DFT results

hocartite (Ag2FeSnS4) was studied in r²SCAN shifted to the HSE06 gap, where its computed onset energy in excess of the band gap E_g equals 0.00 eV, its threshold energy for direct absorption of 10 per micrometer equals 2.21 eV, its α_dir(589 nm) equals 7.7 per μm and its ideal solar cell efficiency for a 0.5 μm thick absorber with direct absorption only equals 28.3 %. trigonal BaOsTeO6 (space group No. 149) was studied in r²SCAN shifted to the HSE06 gap, where its computed onset energy in excess of the band gap E_g equals 0.00 eV, its threshold energy for direct absorption of 10 per micrometer equals 1.32 eV, its α_dir(589 nm) equals 18 per μm and its ideal solar cell efficiency for a 0.5 μm thick absorber with direct absorption only equals 33.2 %. tetragonal LaAuTe2 (space group No. 113) was studied in r²SCAN+rVV10 shifted to the HSE06 gap, where its computed onset energy in excess of the band gap E_g equals 0.14 eV, its threshold energy for direct absorption of 10 per micrometer equals 2.10 eV, its α_dir(589 nm) equals 10 per μm and its ideal solar cell efficiency for a 0.5 μm thick absorber with direct absorption only equals 26.4 %. YMgTiS4 (space group Imma) was studied in r²SCAN shifted to the HSE06 gap, where its computed onset energy in excess of the band gap E_g equals 0.41 eV, its threshold energy for direct absorption of 10 per micrometer equals 2.19 eV, its α_dir(589 nm) equals 0.00 per μm and its ideal solar cell efficiency for a 0.5 μm thick absorber with direct absorption only equals 13.6 %. Within r²SCAN+rVV10 shifted to the HSE06 gap, trigonal CsTl3Br8 (space group No. 164) is found to have a computed onset energy in excess of the band gap E_g of 0.16 eV, a threshold energy for direct absorption of 10 per micrometer of 2.97 eV, an α_dir(589 nm) of 0.00 per μm and an ideal solar cell efficiency for a 0.5 μm thick absorber with direct absorption only of 12.4 %. Within r²SCAN+U shifted to the HSE06 gap, monoclinic Ti4V2O9 (space group No. 9) is found to have a computed onset energy in excess of the band gap E_g of 0.10 eV, a threshold energy for direct absorption of 10 per micrometer of 1.69 eV, an α_dir(589 nm) of 33 per μm and an ideal solar cell efficiency for a 0.5 μm thick absorber with direct absorption only of 27.9 %. rhombohedral RaCeAs2 (space group No. 166) was studied in r²SCAN+rVV10 shifted to the HSE06 gap, where its computed onset energy in excess of the band gap E_g equals 0.22 eV, its threshold energy for direct absorption of 10 per micrometer equals 1.37 eV, its α_dir(589 nm) equals 54 per μm and its ideal solar cell efficiency for a 0.5 μm thick absorber with direct absorption only equals 25.1 %. Within r²SCAN shifted to the HSE06 gap+SOC, Sr4Bi2S (space group Cmce) is found to have a computed onset energy in excess of the band gap E_g of 0.20 eV, a threshold energy for direct absorption of 10 per micrometer of 1.53 eV, an α_dir(589 nm) of 26 per μm and an ideal solar cell efficiency for a 0.5 μm thick absorber with direct absorption only of 19.0 %.